First-principles data

## initially clean Si(100)-p(2×2) with buckled dimers after adsorption of 13.5 Cl atoms per nm², removal of one surface atom as SiCl3(g), periodic surface cell, 1.18 nm² in area
rev-vdW-DF2//r2SCAN+rVV10 results
remark: not checked against measurements; a rebuilt layer, which a real surface needn't reach; an upper bound
E_removal (easiest site found, any ligands from the surface): 2.36 eV

## aluminum (100) surface, bare before adsorption, with 12.6 × 10¹⁴ O atoms/cm² adsorbed, removal of one surface atom as Al(g), periodic surface cell, 1.27 nm² in area
r2SCAN+rVV10 results
remark: not checked against measurements; a rebuilt layer, which a real surface needn't reach; an upper bound
E_removal (easiest site found, any ligands from the surface): 6.07 eV

## Si₀.₅Ge₀.₅(100)-(2×1) with its dimer atoms each bearing one Cl, removal of one surface atom as SiCl(g), periodic surface cell, 1.23 nm² in area
HSE06//r2SCAN+rVV10 results
remark: not checked against measurements; an upper bound; one random arrangement of the alloy
E_removal (easiest site found, any ligands from the surface): 5.25 eV

## nickel (111) surface, bare before adsorption, with 14.4 × 10¹⁴ S atoms/cm² adsorbed, removal of one surface atom as Ni(g), periodic surface cell, 0.62 nm² in area
RPBE//r2SCAN+rVV10 results
remark: not checked against measurements; a rebuilt layer, which a real surface needn't reach; an upper bound; its electronic state is in doubt
E_removal (easiest site found, any ligands from the surface): 4.00 eV

## clean (010) surface of orthorhombic NiSi (Pnma setting with b < a and b < c), removal of one surface atom as Ni(g), periodic surface cell, 1.13 nm² in area
RPBE//r2SCAN+rVV10 results
remark: not checked against measurements; an upper bound
E_removal (easiest site found, any ligands from the surface): 5.20 eV

## initially clean Ge(100)-p(2×2) with buckled dimers after adsorption of 9.4 Br atoms per nm², removal of one surface atom as GeBr4(g), periodic surface cell, 1.28 nm² in area
RPBE//r2SCAN+rVV10 results
remark: not checked against measurements; a rebuilt layer, which a real surface needn't reach; an upper bound
E_removal (easiest site found, any ligands from the surface): -1.27 eV

## rearranged F-containing amorphous HfO₂ after adsorption of 6.7 HF/nm², removal of one surface atom as H2O(g), periodic surface cell, 1.20 nm² in area
rev-vdW-DF2//r2SCAN+rVV10 results
remark: not checked against measurements; a rebuilt layer, which a real surface needn't reach; an upper bound; one patch of a glass that a learned potential made
E_removal (easiest site found, any ligands from the surface): 1.07 eV

## (111)-oriented bixbyite In₂O₃ with 5.1 oxygen atoms per nm² of its clean surface exchanged for fluorine at 2 F per O, removal of one surface atom as InF3(g), periodic surface cell, 1.78 nm² in area
r2SCAN+rVV10 results
remark: not checked against measurements; a rebuilt layer, which a real surface needn't reach; an upper bound
E_removal (easiest site found, any ligands from the surface): 5.76 eV

## initially clean monoclinic ZrO₂(-111) with 5.3 O per nm² each replaced by 2 Br, removal of one surface atom as ZrBr4(g), periodic surface cell, 1.33 nm² in area
HSE06//r2SCAN+rVV10 results
remark: not checked against measurements; a rebuilt layer, which a real surface needn't reach; an upper bound
E_removal (easiest site found, any ligands from the surface): 2.05 eV

## fluorine-modified amorphous InGaZnO₄ (bare starting surface, 3.4 substitutions/nm², each replacing one O with 2 F), removal of one surface atom as GaF3(g), periodic surface cell, 1.16 nm² in area
RPBE//r2SCAN+rVV10 results
remark: not checked against measurements; a rebuilt layer, which a real surface needn't reach; an upper bound; one patch of a glass that a learned potential made
E_removal (easiest site found, any ligands from the surface): 2.95 eV

## hydroxylated rutile SnO2(110), with 4.7 terminal OH and 4.7 bridging OH per nm², after adsorbing 6.2 HF per nm², removal of one surface atom as SnF4(g), periodic surface cell, 1.29 nm² in area
rev-vdW-DF2//r2SCAN+rVV10 results
remark: not checked against measurements; an upper bound; sensitive to the slab's thickness
E_removal (easiest site found, any ligands from the surface): 5.05 eV

## initially bare wurtzite ZnO(10-10) after substituting 2 Cl for each of 0.7 O per nm², removal of one surface atom as ZnCl2(g), periodic surface cell, 1.34 nm² in area
rev-vdW-DF2//r2SCAN+rVV10 results
remark: not checked against measurements; an upper bound
E_removal (easiest site found, any ligands from the surface): 3.16 eV

## molybdenum (100) surface, bare before adsorption, with 10.1 × 10¹⁴ Cl atoms/cm² adsorbed, removal of one surface atom as MoCl4(g), periodic surface cell, 0.79 nm² in area
r2SCAN+rVV10 results
remark: not checked against measurements; an upper bound; r2SCAN+rVV10's magnetism here may be an artefact
E_removal (easiest site found, any ligands from the surface): 6.67 eV

## initially bare Ru(0001), after adsorbing 5.3 Cl per nm², removal of one surface atom as Ru(g), 0.76 nm² cell
rev-vdW-DF2//r2SCAN+rVV10 results
remark: not checked against measurements; an upper bound
E_removal (easiest site found, any ligands from the surface): 8.57 eV

## F-adsorbed TiN(100) (θ = 8.4 F/nm², initially adsorbate-free surface), removal of one surface atom as TiF4(g), periodic surface cell, 0.71 nm² in area
RPBE//r2SCAN+rVV10 results
remark: not checked against measurements; an upper bound
E_removal (easiest site found, any ligands from the surface): 1.70 eV

## clean (100) surface of MgO following HF adsorption to a coverage of 8.5 molecules/nm², removal of one surface atom as MgF2(g), periodic surface cell, 1.41 nm² in area
r2SCAN+rVV10 results
remark: not checked against measurements; a rebuilt layer, which a real surface needn't reach; an upper bound
E_removal (easiest site found, any ligands from the surface): 5.70 eV